Simulation summary

Compound; Symmetry; System; Method; Remark; Result
W-Mo-Ru-Co compound WMoRu5Co; #38; point defect W_Co^{×}, 32-atom cell, μi = μi(pure element); hybrid DFT (HSE06); doubtful: it includes the strain energy of another functional's geometry; E_f 0.12 eV
ZnSiO3 (zinc metasilicate); #30; (0 1 0) surface plane, 10.8 Å thick film; SevenNet-l3i5+D3(BJ) (machine-learned potential); -; surface energy per unit area 1.08 J/m²
HoB12 (holmium dodecaboride); #225; -; SevenNet-l3i5 (machine-learned potential); -; E_f -0.26 eV atom⁻¹
Ir-Cu-Ga compound Ir4CuGa3; #69; -; PET-OMAD-S (machine-learned potential); -; atomic volume 13.4 Å3/atom
Pt-Cu compound Pt4Cu; #87; -; MACE-MPA-0 (machine-learned potential); -; "elastic stiffness c44 83.96 GPa; Poisson's ratio (Hill) 0.372; aggregate compressional wave velocity VP 4.078 km/s; transverse elastic wave velocity in the polycrystal 1.841 km/s; θD^el 250.8 K"
SrPtGa; P63/mmc; Cd substituting for Ga, 1 in 8; r2SCAN+SOC; -; N(E) within ~0.4 eV of EF 0.527 states/eV per atom
magnesium gallium oxide (MgGa5O8); #216; point defect N_O (next to 4 Ga), N doping level: 12.5%; PBEsol+D3(BJ); -; N(E) within ~0.4 eV of EF 0.000 states/eV per atom
indium telluride (In3Te4); #166; point defect Au_In (site 2 of 2), site fraction 1/12; HSE06+D3(BJ); doubtful; N(E) within ~0.4 eV of EF 0.257 states/eV per atom